At the PET-OMAD-S (machine-learned potential) level, TaWS4 (space group Cm) (remark: doubtful: it includes the strain energy of another functional's geometry) shows a ΔHf of -1.0 eV per atom.

According to PET-OMat-S (machine-learned potential), Al_{C} in FeCSe3 (space group R-3c) (1 in 6) has a substitution energy of -3.3 eV.

According to DFT-PBEsol, ordered Mg0.75Cd0.25O (space group Pm-3m) has a bulk modulus B0 of 153 GPa.

At the DFT-r2SCAN level, neutral V_{Cl} in Ba2CuO2Cl (space group R-3m) (24-atom cell) shows a net spin magnetic moment per cell of 0.998 Bohr magnetons and a highest spin moment of any atom of 0.013 Bohr magnetons.

At the BLYP level, a (100)-oriented surface of YTiSi (space group P4/nmm) (8.1 Å film) (remark: doubtful: it includes the strain energy of another functional's geometry) shows a surface energy of 1.3 J/m^2.

According to DFT-PBEsol, a (11-20)-oriented surface of AuGaAl (space group R-3m) (8.5 Å film) (remark: doubtful) has an average DOS within approximately ±0.2 eV of the Fermi level of 0.429 states/eV per atom.

At the DFT-PBE level, ZnCd3Te2Se2 (space group Fmm2) shows a bulk modulus B0 of 42 GPa.

According to DFT-PBEsol, F_{O} (next to 1 Si and 2 Ti) in TiSiO4 (space group Cmmm) (25% F) (remark: doubtful) has a net spin magnetic moment per cell of 0.400 Bohr magnetons and a highest spin moment of any atom of 0.234 Bohr magnetons.

At the DFT (LDA) level, Ga_{Zn} in cubic KZnF3 (12.5% Ga) (remark: doubtful) shows a net spin magnetic moment per cell of 0.404 Bohr magnetons and a highest spin moment of any atom of 0.250 Bohr magnetons.

According to DFT-PBE, ordered Sc0.6In0.4N (space group Immm) has a bulk modulus B0 of 183 GPa.

According to DFT-r2SCAN, a (110)-oriented surface of SiO2 (space group C2221) (8.8 Å film) has a mean distance to the closest neighbouring atom of 1.591 Å, a distance between the top and bottom atomic planes of the slab of 6.434 Å and a min. internuclear distance of 1.528 Å.

At the DFT-r2SCAN level, a (001)-oriented surface of Pd4Se (space group P-421c) (8.5 Å film) shows an average DOS within approximately ±0.2 eV of the Fermi level of 0.659 states/eV per atom.

At the DFT-PBEsol level, neutral V_{Ge} (site 1 of 2) in GeSi2N4 (space group Pm) (42-atom cell) (remark: doubtful: the moment doesn't fit the electron count, so bands are partly filled on this k-mesh) shows a net spin magnetic moment per cell of 3.778 Bohr magnetons and a highest spin moment of any atom of 0.686 Bohr magnetons.

According to HSE06@PBE, the (110) surface of 3C-SiC (space group F-43m) (6.2 Å film, hydrogen-capped) has a conduction band minimum below the vacuum level of 2.3 eV.

At the DFT-PBE level, a (101)-oriented surface of MoNi (space group P4/nmm) (10.9 Å film) shows a mean distance to the closest neighbouring atom of 2.511 Å, a distance between the top and bottom atomic planes of the slab of 9.753 Å and a min. internuclear distance of 2.444 Å.

According to DFT-PBEsol, a (111)-oriented surface of L12 Ni3Fe (space group Pm-3m) (4.0 Å film) has an average DOS within approximately ±0.2 eV of the Fermi level of 1.176 states/eV per atom, a spin polarization near the Fermi level of -67.99 % and a highest spin moment of any atom of 2.875 Bohr magnetons.